Computed values

* Li2PO2N (Cmc21): DFT-HSE06 volume per atom 9.5 Å³/atom
* Re2Cu8Al5 (I4/mmm): r²SCAN+rVV10 volume per atom 12.6 Å³/atom
* Sc5Tl3 (I4/mcm): DFT-r2SCAN volume per atom 23.5 Å³/atom
* Zr₃RuRhSb₃ (P3m1): the learned potential PET-MAD, at its own relaxed structure and not DFT's volume after relaxation with a machine learning potential 22.39 Å³/atom, MLIP formation energy (MLIP-relaxed structures) -0.833 eV per atom, machine-learned force field energy above the hull of competing phases at MLFF-optimised geometries 54 meV atom⁻¹